Computed values

According to LAK on r2SCAN geometries, an O atom (bonded to 1 In, 2 Ga and 1 Zn; 2.78 Å from the defect) at an O vacancy holding one H (charge -1; as H on metal; the missing O was bonded to 2 Ga and 1 Zn; nearest metals Ga at 1.6 Å, Zn at 1.7 Å, Ga at 2.1 Å, Ga at 3.1 Å and Zn at 3.5 Å) in a-InGaZnO₄ (cooling rate 3 K/ps) (remark: such values missed their lab check; a learned potential made the glass; it may ionize in a larger cell; metals trap two of the electrons, and in HSE06 such forms are almost never as stable as charge +1) has a quadrupole coupling C_Q of ¹⁷O of 2.50 MHz. At the r2SCAN + T-matrix level, Al-site Ag (Ag_{Al}) in 2H-aluminum nitride (in the q = -2 charge state) (remark: not checked against measurements; the defect's scattering is probably a little low; a weak resonance can come from the cell's size) shows a resonant phonon-scattering frequency of 2.5 THz.